Computed values

| Crystal | Space group | Case | Functional | Remark | Result |
|---|---|---|---|---|---|
| TiZrTaSe6 | P3m1 | +1.5% biaxial strain in the (0001) plane, other dimensions held | r²SCAN+rVV10 | - | N(E) within ~0.2 eV of E_F 0.378 states/eV per atom; ΔE vs. the undeformed cell 4.738 meV per atom; mean in-plane normal stress in the tension-positive convention 2.141 GPa |
| cubic CaBa3 | Fm-3m, No. 225 | - | HSE06 | - | N(E) within ~0.2 eV of E_F 1.305 states/eV per atom; mean magnitude of the group velocity on the Fermi surface 2.418 10⁵ m/s |
| tetragonal RuCu8 | I4/mmm, No. 139 | P = 6 GPa | HSE06 | - | N(E) within ~0.2 eV of E_F 0.380 states/eV per atom |
| 1T-PdTe2 | - | +2% axial strain in the [11-20] direction | rev-vdW-DF2 | - | N(E) within ~0.2 eV of E_F 0.514 states/eV per atom; mean magnitude of the group velocity on the Fermi surface 6.206 10⁵ m/s; ΔE vs. the undeformed cell 2.415 meV per atom; uniaxial stress (tension positive) 1.497 GPa |
| 2H-NbS2 | P6_3/mmc, No. 194 | (0001)-plane biaxial strain: +2.4% | LDA (VWN)+SOC | - | N(E) within ~0.2 eV of E_F 1.004 states/eV per atom |
| monoclinic AgAuS2 | C2/m, No. 12 | -1% axial strain in the [100] direction | LDA | - | N(E) within ~0.2 eV of E_F 0.184 states/eV per atom; mean magnitude of the group velocity on the Fermi surface 4.797 10⁵ m/s; ΔE vs. the undeformed cell 0.208 meV per atom; uniaxial stress (tension positive) -0.268 GPa |
| cubic Co2Si | Fm-3m, No. 225 | - | LDA | - | N(E) within ~0.2 eV of E_F 1.607 states/eV per atom; mean magnitude of the group velocity on the Fermi surface 2.814 10⁵ m/s; max. atomic spin moment m_s 0.000 μB; spin polarisation near the Fermi level -23.83 % |
| RuGe2 | C2/m | at 10 GPa | r2SCAN | doubtful: the average over energy may be far from the value at the Fermi level itself, and can even change the other way | N(E) within ~0.2 eV of E_F 0.162 states/eV per atom |
| tetragonal Ni2B | I4/mcm, No. 140 | (001)-plane biaxial strain: +2% | rev-vdW-DF2 | - | N(E) within ~0.2 eV of E_F 0.672 states/eV per atom |
| tetragonal TiMoZn4 | P4/mmm, No. 123 | - | HSE06 | - | N(E) within ~0.2 eV of E_F 0.269 states/eV per atom; G_Hill 55.45 GPa; Hill Young's modulus E_H 144.2 GPa; elastic stiffness coefficient c11 240.7 GPa; elastic stiffness coefficient c12 56.72 GPa; elastic stiffness coefficient c13 84.81 GPa |
| V2AlC MAX phase | P63/mmc | -3% uniaxial strain along [11-20] | PBEsol | - | N(E) within ~0.2 eV of E_F 0.541 states/eV per atom; ΔE vs. the undeformed cell 11.37 meV per atom; uniaxial stress (tension positive) -10.32 GPa |
| tetragonal Co2GaAl | P4/mmm, No. 123 | - | r2SCAN | - | N(E) within ~0.2 eV of E_F 0.504 states/eV per atom; mean magnitude of the group velocity on the Fermi surface 2.479 10⁵ m/s; G_Hill 108.3 GPa; Hill Young's modulus E_H 275.4 GPa; elastic stiffness coefficient c11 291.4 GPa; elastic stiffness coefficient c12 157.2 GPa |
| tetragonal Hf2Sn | I4/mmm, No. 139 | - | r2SCAN | - | N(E) within ~0.2 eV of E_F 0.456 states/eV per atom; mean magnitude of the group velocity on the Fermi surface 3.537 10⁵ m/s; Drude plasma energy ħω_p averaged over directions 2.785 eV; ab-plane unscreened plasma frequency 2.369 eV; bare c-axis plasma frequency ω_p,c 3.471 eV; ρ × λ (directional average) 33.38 10⁻¹⁶ Ω m² |
| tetragonal Ir2ZnAl | P4/mmm, No. 123 | - | BLYP | - | N(E) within ~0.2 eV of E_F 0.260 states/eV per atom; mean magnitude of the group velocity on the Fermi surface 8.689 10⁵ m/s |
| TaRh | P4/mmm | - | HSE12 | - | N(E) within ~0.2 eV of E_F 0.594 states/eV per atom; mean magnitude of the group velocity on the Fermi surface 7.777 10⁵ m/s; G_Hill 90.77 GPa; Hill Young's modulus E_H 244.7 GPa; elastic stiffness coefficient c11 399.1 GPa; elastic stiffness coefficient c12 195.2 GPa |
| trigonal W2MoSnC4 | P3m1, No. 156 | - | r²SCAN-L | - | N(E) within ~0.2 eV of E_F 0.393 states/eV per atom |
| 1T-TaS2 | - | (0001)-plane biaxial strain: +2.4% | r²SCAN+D3(BJ) | - | N(E) within ~0.2 eV of E_F 0.589 states/eV per atom; mean magnitude of the group velocity on the Fermi surface 4.849 10⁵ m/s; ΔE vs. the undeformed cell 14.13 meV per atom; mean in-plane normal stress in the tension-positive convention 4.576 GPa |
| hexagonal Mo2GeN | P6_3/mmc, No. 194 | - | TM | - | N(E) within ~0.2 eV of E_F 1.095 states/eV per atom |
| tetragonal SrAu2Zn2 | I4/mmm, No. 139 | - | r2SCAN | - | N(E) within ~0.2 eV of E_F 0.401 states/eV per atom; Drude plasma energy ħω_p averaged over directions 5.938 eV; ab-plane unscreened plasma frequency 6.344 eV; ρ × λ (directional average) 12.79 10⁻¹⁶ Ω m²; in-plane ρλ product 10.90 10⁻¹⁶ Ω m²; bulk resistivity × MFP, c direction 19.56 10⁻¹⁶ Ω m² |
| monoclinic Ca2HfVN4 | P2/m, No. 10 | - | r2SCAN | doubtful: a missing or small moment may come from starting with too little spin, or none | N(E) within ~0.2 eV of E_F 0.397 states/eV per atom |
| L12 AlCu3 | - | P = 3 GPa | r2SCAN | - | N(E) within ~0.2 eV of E_F 0.285 states/eV per atom; mean magnitude of the group velocity on the Fermi surface 11.22 10⁵ m/s |
| rhombohedral Y2InS | R-3m, No. 166 | lattice parameters set to Sc2InS values | SOGGA | - | N(E) within ~0.2 eV of E_F 0.492 states/eV per atom |
| orthorhombic CaZn2AlSi | Imm2, No. 44 | - | PBEsol | - | N(E) within ~0.2 eV of E_F 0.196 states/eV per atom; Drude plasma energy ħω_p averaged over directions 4.656 eV; ρ × λ (directional average) 20.67 10⁻¹⁶ Ω m² |
| orthorhombic LaPtNi | Imma, No. 74 | - | BLYP | - | N(E) within ~0.2 eV of E_F 0.525 states/eV per atom |